{"compound": "Rb2PtI2Br4", "space_group": "I4/mmm", "system": "gap: HSE06, wavelength: 589, thickness: 500", "method": "r2SCAN+rVV10 with independent particles and HSE06's gap, where absorption reaches 1 per μm", "remark": "by direct transitions alone, 0.74 eV above the indirect gap", "photon energy at which the absorption coefficient reaches 1 μm⁻¹ [eV]": 2.13}
{"compound": "La₂SeS₂", "space_group": "Pnma, No. 62", "system": "gap: G0W0, wavelength: 589, thickness: 500", "method": "r2SCAN with independent particles and G0W0's gap, where absorption reaches 1 per μm", "remark": "0.77 eV above the gap", "photon energy at which the absorption coefficient reaches 1 μm⁻¹ [eV]": 2.62}
{"compound": "Cs2O", "space_group": "P21/c", "system": "gap: HSE06, wavelength: 405, thickness: 500", "method": "r2SCAN+rVV10 with independent particles and HSE06's gap, where absorption reaches 1 per μm", "remark": "by direct transitions alone, 0.54 eV above the indirect gap", "photon energy at which the absorption coefficient reaches 1 μm⁻¹ [eV]": 2.86}
{"compound": "LiMnVO₄", "space_group": "Cmcm, No. 63", "system": "gap: HSE06, wavelength: 589, thickness: 500", "method": "r2SCAN+U with independent particles and HSE06's gap, where absorption reaches 1 per μm", "remark": "by direct transitions alone, 0.09 eV above the indirect gap", "photon energy at which the absorption coefficient reaches 1 μm⁻¹ [eV]": 3.62}